{"compound": "La3Bi3O11", "space_group": "Pn-3", "method": "r2SCAN meta-GGA", "width of the transparency window above the lowest plasmon [eV]": 0.00, "width of the photon-energy interval showing hyperbolic behaviour [eV]": 0.00, "metric chroma (C*)": 7, "CIELAB L*": 48, "colour coordinate a*": 2, "color coordinate b*": -7}
{"compound": "Sc5SiSe5", "space_group": "C2/m", "method": "r2SCAN meta-GGA", "width of the transparency window above the lowest plasmon [eV]": 0.12, "width of the photon-energy interval showing hyperbolic behaviour [eV]": 0.00, "metric chroma (C*)": 2, "CIELAB L*": 63.3, "colour coordinate a*": -1, "color coordinate b*": -2}
{"compound": "Li2CuSn", "space_group": "F-43m", "method": "r2SCAN meta-GGA", "width of the transparency window above the lowest plasmon [eV]": 0.51, "width of the photon-energy interval showing hyperbolic behaviour [eV]": 0.00, "metric chroma (C*)": 58, "CIELAB L*": 67, "colour coordinate a*": 54, "color coordinate b*": 21}
{"compound": "ScHfPd6", "space_group": "P4/mmm", "method": "r2SCAN meta-GGA", "width of the transparency window above the lowest plasmon [eV]": 0.00, "width of the photon-energy interval showing hyperbolic behaviour [eV]": 0.00, "metric chroma (C*)": 6, "CIELAB L*": 82, "colour coordinate a*": -1, "color coordinate b*": -6}
{"compound": "barium platinate (BaPtO3)", "space_group": "Pm-3m", "method": "r2SCAN meta-GGA", "width of the transparency window above the lowest plasmon [eV]": 0.00, "width of the photon-energy interval showing hyperbolic behaviour [eV]": 0.00, "metric chroma (C*)": 19, "CIELAB L*": 63.7, "colour coordinate a*": 14, "color coordinate b*": 13}
{"compound": "Al11Se16", "space_group": "P-4m2", "method": "r2SCAN meta-GGA", "width of the transparency window above the lowest plasmon [eV]": 2.10, "width of the photon-energy interval showing hyperbolic behaviour [eV]": 0.00, "metric chroma (C*)": 6, "CIELAB L*": 52, "colour coordinate a*": -1, "color coordinate b*": -6}
{"compound": "Ca4LaTe5", "space_group": "I4/m", "method": "r2SCAN meta-GGA", "width of the transparency window above the lowest plasmon [eV]": 0.04, "width of the photon-energy interval showing hyperbolic behaviour [eV]": 0.00, "metric chroma (C*)": 11, "CIELAB L*": 50, "colour coordinate a*": -1, "color coordinate b*": -11}
{"compound": "KBa4O5", "space_group": "Immm", "method": "r2SCAN+rVV10", "width of the transparency window above the lowest plasmon [eV]": 2.63, "width of the photon-energy interval showing hyperbolic behaviour [eV]": 1.34, "metric chroma (C*)": 30, "CIELAB L*": 38, "colour coordinate a*": 29, "color coordinate b*": 9}
{"compound": "titanium oxybromide (TiOBr)", "space_group": "Pmmn", "method": "r2SCAN meta-GGA", "width of the transparency window above the lowest plasmon [eV]": 0.31, "width of the photon-energy interval showing hyperbolic behaviour [eV]": 1.89, "metric chroma (C*)": 40, "CIELAB L*": 59, "colour coordinate a*": 27, "color coordinate b*": 30}
{"compound": "MgZr4N5", "space_group": "I4/m", "method": "r2SCAN meta-GGA", "width of the transparency window above the lowest plasmon [eV]": 0.66, "width of the photon-energy interval showing hyperbolic behaviour [eV]": 0.00, "metric chroma (C*)": 50, "CIELAB L*": 86, "colour coordinate a*": -8, "color coordinate b*": 50}
{"compound": "Bi12AlO20", "space_group": "I23", "method": "r2SCAN meta-GGA", "width of the transparency window above the lowest plasmon [eV]": 0.00, "width of the photon-energy interval showing hyperbolic behaviour [eV]": 0.00, "metric chroma (C*)": 5, "CIELAB L*": 49, "colour coordinate a*": -1, "color coordinate b*": -5}
{"compound": "Y2ZrN3", "space_group": "P-3m1", "method": "r2SCAN meta-GGA", "width of the transparency window above the lowest plasmon [eV]": 0.62, "width of the photon-energy interval showing hyperbolic behaviour [eV]": 0.00, "metric chroma (C*)": 41, "CIELAB L*": 37, "colour coordinate a*": 36, "color coordinate b*": -21}
{"compound": "Sc2AsSe", "space_group": "I41/amd", "method": "r2SCAN meta-GGA", "width of the transparency window above the lowest plasmon [eV]": 0.00, "width of the photon-energy interval showing hyperbolic behaviour [eV]": 0.00, "metric chroma (C*)": 5, "CIELAB L*": 60, "colour coordinate a*": -1, "color coordinate b*": -5}
{"compound": "Ba4SI3", "space_group": "P2/c", "method": "r2SCAN+rVV10", "width of the transparency window above the lowest plasmon [eV]": 2.19, "width of the photon-energy interval showing hyperbolic behaviour [eV]": 0.00, "metric chroma (C*)": 62, "CIELAB L*": 60, "colour coordinate a*": 17, "color coordinate b*": 59}
{"compound": "Ca3Ru2O7", "space_group": "Cmc21", "method": "r2SCAN meta-GGA", "width of the transparency window above the lowest plasmon [eV]": 0.82, "width of the photon-energy interval showing hyperbolic behaviour [eV]": 0.23, "metric chroma (C*)": 10, "CIELAB L*": 51, "colour coordinate a*": -3, "color coordinate b*": -9}
{"compound": "YBi12O20", "space_group": "I23", "method": "r2SCAN meta-GGA", "width of the transparency window above the lowest plasmon [eV]": 0.08, "width of the photon-energy interval showing hyperbolic behaviour [eV]": 0.00, "metric chroma (C*)": 5, "CIELAB L*": 50, "colour coordinate a*": -1, "color coordinate b*": -5}